| compound | space group | method | calculated smallest direct gap [eV] |
|---|---|---|---|
| Rb2NaLiTe2 | P-4m2 | evGW@r2SCAN | 4.373 |